Ti3SnPo4O16 in C2 by r2SCANh => volume 12.0 Å³/atom
MgRhBi in F-43m by r2SCAN+rVV10 => volume 21.1 Å³/atom